r²SCAN run on PoSe3 in Im-3m, Ag substituting for Po, 1 in 16 (remark: doubtful: the cells may differ in a second way, such as a distortion that only some of them made, so their differences needn't come from the stated change) finished: lattice constant a = 5.923 Å, mean distance from the doped site to its 6 nearest neighbours = 2.744 Å, change in volume per atom = 0.302 %
GGA-PBEsol run on Al3N6Sc2Y in P-3m1, No. 164, substitutional C impurity at the N site (next to 6 Al), 1 of 24 replaced finished: theoretical gap between filled and empty levels = 0.000 eV